Computed values

GGA-PBEsol run on orthorhombic HoKO6Ti2 [Pmc21] finished: density = 5.78 g/cm³
r2SCAN meta-GGA run on monoclinic HfO4Th [P21/c] finished: density = 9.61 g/cm³, cohesive energy = 7.89 eV/atom
r2SCAN meta-GGA run on tetragonal Ga5MgNi [P4/mmm] finished: density = 6.30 g/cm³, energy above competing phases = 68 meV/atom, cohesive energy = 3.09 eV/atom, states at Fermi level = 0.30 per eV per atom
r2SCAN meta-GGA run on monoclinic GeLiMgNaO4 [Pc] finished: density = 3.30 g/cm³, energy above competing phases = 5 meV/atom, cohesive energy = 4.73 eV/atom
r2SCAN meta-GGA run on tetragonal GePaS [P4/nmm] finished: density = 9.12 g/cm³, energy above competing phases = 17 meV/atom, cohesive energy = 5.70 eV/atom, states at Fermi level = 1.13 per eV per atom
r2SCAN meta-GGA run on LaRu [Pnma] finished: density = 7.77 g/cm³, cohesive energy = 5.28 eV/atom, states at Fermi level = 0.517 per eV per atom
GGA-PBEsol run on Mo3B [Cmcm] finished: density = 9.70 g/cm³, states at Fermi level = 0.51 per eV per atom
r2SCAN+rVV10 run on BaZn [Pm-3m] finished: density = 5.10 g/cm³, energy above competing phases = 28 meV/atom, cohesive energy = 2.11 eV/atom, states at Fermi level = 0.71 per eV per atom